Calculated properties

## monoclinic Al4As3Sb (Cm, no. 8), (010) surface, d_slab = 10.3 Å
DFT (LDA) results
computed bandgap energy: 0.74 eV

## CrB-type VB, (001) surface, d_slab = 5.9 Å
DFT-r2SCAN results
average DOS within approximately ±0.2 eV of the Fermi level: 0.450 states/eV per atom

## VFe (Pm-3m)
DFT (LDA) results
average DOS within approximately ±0.2 eV of the Fermi level: 1.503 states/eV per atom
Fermi-surface average of vF: 2.527 10⁵ m/s
DOS spin polarization near EF: 58.66 %
maximum spin magnetic moment on a single atom: 0.773 Bohr magnetons
experiment: ordered moment 1.14 μB (CsCl type, ordered, for Fe, approximate, derived from sublattice moments of 80% ordered sample)

## orthorhombic NbPS (Immm, no. 71), neutral sulfur on the phosphorus site, periodic cell with 30 atoms
DFT-r2SCAN results
average DOS within approximately ±0.4 eV of the Fermi level: 0.465 states/eV per atom

## rhombohedral ZnMgSi2O6 (R3, no. 146)
HSE06@PBE results
computed bandgap energy: 5.91 eV

## Ba2N (R-3m), (11-20) surface, 4.0 Å film
PET-OMAD-S (machine-learned potential) results
surface energy per unit area: 0.13 J/m²

## cubic Cd4SO3 (P-43m, no. 215)
DFT-PBEsol results
energy relative to the composition-weighted average of CdO and CdS in their F-43m forms: 40.99 meV atom⁻¹

## trigonal Zn3Cd2MgO6 (P3m1, no. 156), neutral magnesium self-interstitial, supercell size: 36 atoms, reference: pure elements
PET-OMat-S (machine-learned potential) results
E_form: -0.67 eV

## rock-salt ScN (Fm-3m, no. 225), (001) surface, d_slab = 9.0 Å
DFT-PBEsol results
surface energy per unit area: 1.45 J/m²

## trigonal MoWSe3Te (P3m1, no. 156), neutral tellurium on the selenium site (site 3 of 3), supercell size: 24 atoms, reference: pure elements
r²SCAN+rVV10 results
remark: doubtful: it includes the strain energy of another functional's geometry
E_form: 0.87 eV

## Pt3Ni5Si8 (Pm), neutral Si vacancy (site 1 of 8), 32-atom cell
DFT-PBE results
average DOS within approximately ±0.4 eV of the Fermi level: 0.302 states/eV per atom

## Ba2BiSbO4Cl2 (Amm2)
WC results
atomic volume: 21.0 Å³/atom

## trigonal AlGaP2 (P3m1, no. 156), neutral phosphorus self-interstitial, supercell size: 36 atoms, reference: pure elements
MACE-MPA-0+D3(BJ) (machine-learned potential) results
E_form: 2.49 eV

## SnGe2Se3 (P3m1), (11-20) surface, 8.0 Å film
SevenNet-l3i5 (machine-learned potential) results
surface energy per unit area: 0.18 J/m²

## hexagonal WSSe (P-6m2, no. 187), neutral sulfur-site vacancy (site 2 of 2), supercell size: 36 atoms, reference: pure elements
PET-OMat-S+D3(BJ) (machine-learned potential) results
E_form: 3.85 eV

## orthorhombic CdSb (Pbca, no. 61), (001) surface, d_slab = 17.1 Å
DFT-HSE06 results
VBM depth below vacuum: 4.76 eV

## trigonal HfSiC2 (P3m1, no. 156), substitutional nitrogen on the carbon site (next to 4 Si), doped with 25% nitrogen
DFT-HSE06 results
remark: doubtful
net μ_spin per cell: 0.040 Bohr magnetons
maximum spin magnetic moment on a single atom: 0.011 Bohr magnetons

## monoclinic AlGa3S6 (Cm, no. 8), (010) surface, d_slab = 7.3 Å
DFT-PBE results
remark: doubtful: the cells may differ in a second way, such as a distortion that only some of them made, so their differences needn't come from the stated change
surface energy per unit area: 0.30 J/m²

## rhombohedral SnSi7 (R3m, no. 160), neutral tin-site vacancy, periodic cell with 32 atoms
DFT-PBE results
average outward displacement of the defect's nearest neighbors: -0.459 Å
displacement d_max of the most displaced host atom: 0.679 Å

## rhombohedral Zr3HfCN3 (R3m, no. 160), substitutional sulfur on the nitrogen site (site 2 of 3), substituted fraction x = 1/12
r²SCAN+rVV10 results
average DOS within approximately ±0.4 eV of the Fermi level: 0.255 states/eV per atom

## orthorhombic ZnSn3O4 (Pmm2, no. 25), isolated sheet, 2-layer
r²SCAN+D3(BJ) results
me*: 0.70 mₑ

## tetragonal Cr2WNbN2 (P4mm, no. 99)
MACE-MPA-0 (machine-learned potential) results
remark: without LO-TO splitting
ω_max(Γ): 531 cm^-1

## CuPt-ordered In2PAs (R3m, no. 160), (11-20) surface, d_slab = 6.3 Å
PBE+D4 results
computed direct band gap: 0.849 eV

## trigonal TiZrHf2Cl12 (P-31m, no. 162)
r²SCAN+D3(BJ) results
remark: doubtful: it includes the strain energy of another functional's geometry
heat of formation: -2.04 eV atom⁻¹

## tetragonal Co2LaGe2 (I4/mmm, no. 139), (100) surface, d_slab = 8.0 Å
DFT (LDA) results
average DOS within approximately ±0.2 eV of the Fermi level: 0.706 states/eV per atom

## monoclinic W4SeTe7 (Cm, no. 8)
DFT-PBE results
remark: doubtful: it includes the strain energy of another functional's geometry
heat of formation: -0.03 eV atom⁻¹

## MoRuAl4 (Cmmm), (100) surface, 4.5 Å film
r²SCAN+rVV10 results
average DOS within approximately ±0.2 eV of the Fermi level: 0.806 states/eV per atom

## tetragonal LiH (I4/mmm, no. 139), substitutional zinc on the lithium site, (001)-oriented, in-plane biaxial strain of -1%, 1 of 27 sites doped
DFT-PBEsol results
computed maximum gap around the Fermi energy: 2.233 eV
computed HOMO-LUMO energy gap ΔEHL: 0.000 eV

## beta-MgCl2, substitutional gold on the magnesium site, substituted fraction x = 1/9
PBE+D3(BJ) results
lattice parameter a: 3.656 Å
lattice parameter c: 5.882 Å
mean dopant–neighbour distance over the 6 closest atoms: 2.616 Å
ΔV_atom/V_atom: 2.065 %

## sinoite (Si2N2O), substitutional antimony on the silicon site, substituted fraction x = 1/12
DFT-PBE results
net μ_spin per cell: 1 Bohr magnetons
maximum spin magnetic moment on a single atom: 0.212 Bohr magnetons

## Rb4GeS4 (P-43m), neutral Ge vacancy, 36-atom cell
DFT-PBEsol results
net μ_spin per cell: 4 Bohr magnetons
maximum spin magnetic moment on a single atom: 0.571 Bohr magnetons

## monoclinic BaS2 (C2/c, no. 15)
DFT (LDA) results
orientationally averaged effective hole mass (harmonic average): 1.374 mₑ
highest zone-center phonon frequency of the computed cell: 463.5 cm^-1